Calculated properties

formula & space group & functional & permittivity at 633 nm (ε1) & permittivity at 633 nm (ε2) \\
\hline
Ni7SnP2 & I4/mmm & r2SCAN & -4.6 & 17 \\
MgPd3 & No. 225 & r2SCAN & -8.2 & 26 \\
Zr4ZnAs & P4/mcc & r2SCAN & 0.18 & 22 \\
Pt2AsTe & No. 187 & r2SCAN & -11 & 18 \\